| formula | system | method | remark | minimum log10 ratio of the uptake rate on Cu(111) to that on Al2O3 at 150 °C | minimum log10 ratio of the uptake rate on Cu(111) to that on Al2O3 at 250 °C | minimum log10 ratio of the uptake rate on Cu(111) to that on Al2O3 at 350 °C |
|---|---|---|---|---|---|---|
| pristine Cu(111) compared to a-Al2O3 with a surface OH density of 7.2 per nm² | initial uptake of tetraisopropoxohafnium with no inhibitor, p_precursor = 10 Pa | transition-state theory on rev-vdW-DF2//r²SCAN+rVV10 (no better than guessing on published processes) | this method missed its lab check on sticking probabilities; first steps on ideal surfaces, not a film's selectivity; one patch of a glass that a learned potential made; the limits are for a further step that takes 1 s or no time; the slab has a lower form; this approach missed its lab check on selectivity; uptake on Al2O3 may be too high; uptake on Cu(111) may be too high | -1.2 | -2.4 | -3.1 |